amorphous InGaZnO_x (In/Ga/Zn molar ratio 5/1/6), In atom (with a share of the trapped electrons; neighbours O at 2.16, 2.18 and 2.21 Å; nearest metal Zn at 3.06 Å; 2.33 Å from the defect) at an O vacancy holding two H (charge 0; as one H on metal and a hydroxyl; the missing O was bonded to 2 In and 1 Ga; nearest metals Ga at 1.9 Å, In at 2.3 Å, In at 2.5 Å, Zn at 3.2 Å and Zn at 3.8 Å) by DFT (r2SCAN) (remark: a learned potential made the glass; it may ionize in a larger cell) => additional s electron count in the atom's sphere compared with its defect-free value 0.29